{"compound": "Sc2TcAu", "space_group": "Fm-3m", "method": "r2SCAN", "calculated density [g/cm3]": 9.02, "energy above the lowest-energy combination of other phases [meV atom⁻¹]": 63, "atomization energy per atom [eV per atom]": 4.98, "DOS at the Fermi level [per eV per atom]": 0.31}
{"compound": "In2Se3", "space_group": "P-3m1", "method": "HSE06 with spin-orbit coupling", "theoretical bandgap [eV]": 0.6, "observed": "In2Se3 (phase not stated): band gap = 1.3 eV (indirect, bulk)"}
{"compound": "tetragonal NiCu2Al6", "space_group": "#139", "method": "r2SCAN", "ρ(300 K) [μΩ·cm]": 5}
{"compound": "cubic Cs3KGe", "space_group": "#217", "method": "r2SCAN", "G [GPa]": 1, "Young's modulus E [GPa]": 3}
{"compound": "FeAl(BO3)2", "space_group": "R32", "method": "r2SCAN+U", "mean free path at which the normalized cumulative κph reaches 0.5 at 300 K in r²SCAN+U BTE calculations [nm]": 53.1, "relative weight of four-phonon processes in the scattering of heat-conducting phonons at 300 K (r2SCAN+U Boltzmann transport) [%]": 3.0}
{"compound": "B2 CoGa", "space_group": "Pm-3m", "method": "r2SCAN", "solar-weighted absorptance of a planar surface [%]": 48, "daylight transmittance at a film thickness of 10 nm [%]": 30, "plasmonic quality factor −ε1/ε2 at 555 nm": 0.00, "R(555 nm) [%]": 47}
{"compound": "rhombohedral K2TaNbO6", "space_group": "#160", "method": "HSE06", "theoretical bandgap [eV]": 3.7, "observed": "KTa0.5Nb0.5O3 (alloy): band gap = 3.6 eV"}
{"compound": "monoclinic WO3", "space_group": "#14", "method": "r2SCAN, of the electrons alone, at long wavelengths", "optical birefringence": 0.311, "refractive index n": 2.303, "observed": "size of the birefringence = 0.42 (single crystal, 298 K, maximum birefringence, modified Chaulnes method), refractive index = 2.5 (single crystal, 298 K, mean of principal indices, modified Chaulnes method)"}
{"compound": "rhombohedral Zr3B3N", "space_group": "#160", "method": "r2SCAN", "calculated density [g/cm3]": 6.43, "energy above the lowest-energy combination of other phases [meV atom⁻¹]": 30, "atomization energy per atom [eV per atom]": 7.01, "DOS at the Fermi level [per eV per atom]": 0.31}
{"compound": "monoclinic Ca2LaTaO6", "space_group": "#4", "system": "(11-2) slab", "method": "r2SCAN", "surface formation energy [J/m²]": 1.2}
{"compound": "monoclinic Ni4BeSi", "space_group": "#12", "system": "(201) slab, no spin", "method": "r2SCAN", "surface formation energy [J/m²]": 2.4}
{"compound": "trigonal Co2MoTe6", "space_group": "#162", "method": "r2SCAN", "ΔEf [eV per atom]": -0.1}
{"compound": "YCoGe", "space_group": "P4/nmm", "system": "double counting: fixed, bands: r2scan, kelvin: 600", "method": "r2SCAN+DMFT at 600 K with a fixed double counting", "remark": "with mostly assumed scattering", "κe(600 K) from paramagnetic DMFT [W m⁻¹ K⁻¹]": 14.7}
{"compound": "rhombohedral MoSi2CN3", "space_group": "#160", "method": "r2SCAN", "ΔEf [eV per atom]": -0.6}
{"compound": "hexagonal RhSCl", "space_group": "#186", "method": "HSE06", "theoretical Eg^dir [eV]": 2.74}
{"compound": "trigonal GaSiCN", "space_group": "#156", "method": "r2SCAN", "r2SCAN-calculated ε_inf": 5.88}